compound, system, functional, remark, E_pot relative to the resting slab plus the isolated projectile [eV]
bare W(100), "one impact of a neutral 15 eV He atom, incident along the normal, on a line that passes 1.21 Å from W at the top and 1.58 Å from W at the top, slab at 0 K, at the moment of the greatest force on the projectile", PBEsol on r2SCAN geometries, "not checked against measurements; one trajectory, not a mean", 12.12
bare Pt(111), "one impact of a neutral 14.3 eV Xe atom, incident at 45° from the normal, on a line that passes 0.92 Å from Pt at the top and 1.05 Å from Pt at the top, slab at 0 K, at the moment of the greatest force on the projectile", PBEsol on r2SCAN geometries, "not checked against measurements; one trajectory, not a mean", 6.21
amorphous SiO2 with 1.4 free OH per nm², "one impact of a neutral 25 eV Ar atom, incident along the normal, aimed at a point 0.1 Å from the highest Si atom, on a line that passes 1.28 Å from O at the top and 1.96 Å from H 0.1 Å above the top, slab at 0 K, at the moment of the greatest force on the projectile", RPBE on r2SCAN geometries, "not checked against measurements; one trajectory, not a mean; a learned potential made the glass", 12.54
Si(100)-(2×1) surface with all dimers doubly occupied by Cl (one per dimer atom), "one impact of a neutral 15 eV Ar atom, incident along the normal, aimed at a point 0.1 Å from the highest Si atom, on a line that passes 0.75 Å from Cl 1.9 Å above the top and 0.10 Å from Si at the top, slab at 0 K, at the moment of the greatest force on the projectile", RPBE on r2SCAN geometries, "not checked against measurements; one trajectory, not a mean", 7.09
graphite(0001) surface, "one impact of a neutral 5 eV Ar atom, configuration of maximum force on the projectile, approach at 60° from perpendicular, extrapolated incoming path passing two first-layer C atoms at 1.74 and 1.03 Å, target temperature 0 K", r2SCAN+rVV10 on r2SCAN geometries, "not checked against measurements; one trajectory, not a mean", 0.85
clean m-HfO2(-111), "one impact of a neutral 35 eV Ar atom, incident along the normal, aimed at a point 0.1 Å from the highest atom, which is O, on a line that passes 0.10 Å from O at the top and 1.82 Å from Hf 0.9 Å below the top, slab at 0 K, at the moment of the greatest force on the projectile", r2SCAN+rVV10 on r2SCAN geometries, "not checked against measurements; one trajectory, not a mean", 14.71
uncovered Cu(111) substrate, "one impact of a neutral 15 eV Ar atom, incident along the normal, aimed at a point 0.1 Å from the middle of the widest gap between the top atoms, on a line that passes 1.36 Å from Cu at the top and 1.47 Å from Cu at the top, slab at 0 K, at the moment of the greatest force on the projectile", PBEsol on r2SCAN geometries, "not checked against measurements; one trajectory, not a mean", 8.67
single-layer MoS2 nanosheet, "one impact of a neutral 35 eV Ar atom, incident along the normal, aimed at a point 0.1 Å from the middle of the widest gap between the top atoms, on a line that passes 1.73 Å from S at the top and 1.87 Å from S at the top, slab at 0 K, at the moment of the greatest force on the projectile", PBEsol on r2SCAN geometries, "not checked against measurements; one trajectory, not a mean", 10.79
bare Mo(110), "one impact of a neutral 25 eV F atom, incident along the normal, on a line that passes 0.87 Å from Mo at the top and 0.84 Å from Mo 2.1 Å below the top, slab at 0 K, at the moment of the greatest force on the projectile", RPBE on r2SCAN geometries, "not checked against measurements; one trajectory, not a mean", 11.48